First-principles data

low-density amorphous InGaZnO$_4$ (4.75 g/cm³), Ga atom (with a share of the trapped electrons; neighbours O at 1.82, 1.88 and 1.90 Å; nearest metal Zn at 2.59 Å; 1.62 Å from the defect) at an O vacancy (charge 0; the missing O was bonded to 2 Ga and 1 Zn; nearest metals Zn at 1.3 Å, Ga at 1.6 Å, Ga at 1.7 Å, Ga at 3.5 Å and In at 3.8 Å) | LAK on r2SCAN geometries (remark: such values missed their lab check; a learned potential made the glass) | quadrupole interaction constant C_Q of the ⁷¹Ga nucleus -11.4 MHz | quadrupole asymmetry parameter η 0.58
amorphous Ga-Zn oxide (Ga:Zn = 5:1), Ga atom (neighbours O at 1.82, 1.85 and 1.87 Å; H at 1.55 Å; nearest metal Ga at 3.10 Å; 1.55 Å from the defect) at an O vacancy holding two H (charge 0; as two H on metals; the missing O was bonded to 2 Ga and 2 Zn; nearest metals Zn at 1.8 Å, Ga at 2.0 Å, Ga at 2.1 Å, Zn at 2.3 Å and Ga at 3.3 Å) | LAK on r2SCAN geometries (remark: such values missed their lab check; a learned potential made the glass) | quadrupole interaction constant C_Q of the ⁷¹Ga nucleus 26.0 MHz | quadrupole asymmetry parameter η 0.49